DFT results

We ran DFT-PBEsol on a neutral O interstitial in Al2NP (P3m1) (under -2% of biaxial strain in the (0001) plane (on the ordered crystal's own axes), 36-atom cell) and found that its largest displacement of a host atom is 0.581 Å. When the (010) surface of HfTiN (Cmmm) (14.9 Å film) is calculated with DFT-r2SCAN, the density of states N(E) averaged over approximately EF ± 0.2 eV is 0.705 states/eV per atom.